Cu(hfac)(vtms) adsorbed on Al/Cu-terminated η2-CuAl(001) (axes b < c < a), hfac: hexafluoroacetylacetonate, vtms: vinyltrimethylsilane, SiC5H12
functional: detailed balance with unit sticking on RPBE//rev-vdW-DF2
remark: the same calculation in rev-vdW-DF2 missed its lab check on binding energies
log10 of the desorption rate constant in s⁻¹ (200 °C): 6.0
log10 of the desorption rate constant in s⁻¹ (300 °C): 8.3
log10 of the desorption rate constant in s⁻¹ (400 °C): 9.8

amorphous In-Zn oxide (In:Zn = 2:1), In atom (bonded to 5 O; to 6 O without the defect; 2.48 Å from the defect) at an O vacancy (charge +2; the missing O was bonded to 3 In; nearest metals In at 2.4 Å, In at 2.5 Å, Zn at 2.8 Å, In at 3.2 Å and In at 3.4 Å)
functional: DFT (r2SCAN)
remark: such values missed their lab check, which had only other elements; a learned potential made the glass
quadrupole coupling C_Q of ¹¹⁵In: -178 MHz
field-gradient asymmetry η: 0.48

SiH2Br2* → SiHBr2* + H* on C49 TiSi2(021) (Si-terminated, a < c < b setting)
functional: optB88-vdW//rev-vdW-DF2
remark: the same calculation in rev-vdW-DF2 missed its lab check; the path may rise further; only an estimate, as no saddle converged
activation barrier from the adsorbed reactant: 0.44 eV
energy of the transition state relative to the gas-phase reactant: -0.05 eV

Cu_Ni substitutional defect at the (111) twin boundary in MnP-type NiSi, solute coverage of one atom per 1.14 nm²
functional: DFT-PBEsol
remark: not checked against measurements; the cut leaves faces that lie above the crystal's plain ones
Rice-Wang change in the work of separation per solute atom (negative if embrittling) (solute left where the cleavage finds it): -0.12 eV

uncovered (0001) face of ruthenium, C atom (bonded to H and 2 C) of intact adsorbed Pt(MeCp)Me3, at a coverage of 0.99/nm²
functional: r2SCAN+rVV10
remark: partly dissociated, with a bond stretched by over 18%; at best metastable, as a reacted form is lower
bond length C-H: 1.08 Å
shortest bond length C-C: 1.36 Å
longest bond length C-C: 1.47 Å
height above the adsorbate-free surface's top heavy atom: 3.5 Å

amorphous In-Zn oxide (In:Zn = 1:1), O atom (bonded to 1 In and 3 Zn; 3.23 Å from the defect) at an O vacancy with one H 2.3 Å away (charge -1; as H on metal; the missing O was bonded to 1 In and 3 Zn; the metals nearest to the vacant site are In at 1.9 Å, Zn at 2.0 Å, Zn at 2.2 Å, Zn at 2.2 Å and In at 3.0 Å)
functional: LAK on r2SCAN geometries
remark: such values missed their lab check; a learned potential made the glass; it may ionize in a larger cell; metals trap two of the electrons, and in HSE06 such forms are almost never as stable as charge +1
quadrupole coupling C_Q of ¹⁷O: 2.38 MHz

amorphous In-Ga-Zn oxide (In:Ga:Zn = 3:2:1), O atom (bonded to 3 In; 3.80 Å from the defect) at interstitial H (charge -1; as H on metal; nearest metals In at 1.8 Å, Ga at 2.4 Å, Ga at 2.9 Å, In at 2.9 Å and Zn at 3.0 Å)
functional: DFT (r2SCAN)
remark: such values missed their lab check; a learned potential made the glass; usually not the lowest form at this charge
quadrupole coupling C_Q of ¹⁷O: 5.69 MHz
field-gradient asymmetry η: 0.45

c-In2O3, Al–Mo defect pair (Al_In–Mo_In), charge +2, spin 1/2, on the In site with 6 O at a mean 2.18 Å and the In site with 6 O at a mean 2.19 Å, about C1 symmetry, nucleus: In with 6 O at 2.12 to 2.38 Å, 3.35 Å from the atom with the most spin
functional: r2SCAN on HSE06 geometries
remark: rough, as it's sensitive to the k-mesh; the isotropic part lacks core polarization
isotropic ¹¹⁵In hyperfine coupling a: 43.8 MHz
axial ¹¹⁵In hyperfine coupling b (A∥ = a + 2b): 0.46 MHz